Calculated properties

Compound & Symmetry & Functional & Shear modulus [GPa] & Young's modulus [GPa] \\
\hline
Co2Te3 & C2/m & r²SCAN+rVV10 & 26 & 69 \\